Computed values

crystal	case	theory	remark	bond length d_O–Si to the substrate before the impulse [angstrom]	mean d_O-Si within the group before the kick [angstrom]	mean d_F-Si within the group before the kick [angstrom]	pre-kick O-H bond length in the group [angstrom]	summed Bader atomic charges of the moiety before the momentum kick [e]	Bader charge on the kicked O atom before the kick [e]
rearranged form of amorphous SiO2 with free OH, then modified (added HF: 5.5 per nm²)	recoil ejection of OSiF2(OH) from the surface, kick along the outward normal to the group OSiF2(OH) as a whole, which has 1 O-Si bond to the surface and whose O lies 2.54 Å below the highest atom, 1.45 nm² cell at 0 K	r²SCAN	a learned potential made the glass	1.61	1.60	1.58	1.03	-0.83	-1.61